Calculated properties

Formula; Symmetry; Theory; Mean distance between the selenium site and the 5 closest atoms [Å]
In2Se (indium selenide); C2/m, No. 12; PBEsol; 2.872